Computed values

diffusion of the interstitial C along the Σ5 (310)[001] symmetric tilt grain boundary in fluorite NiSi2; RPBE (remark: not checked against measurements); segregation energy relative to the same defect in bulk NiSi₂ (negative = favourable): -2.02 eV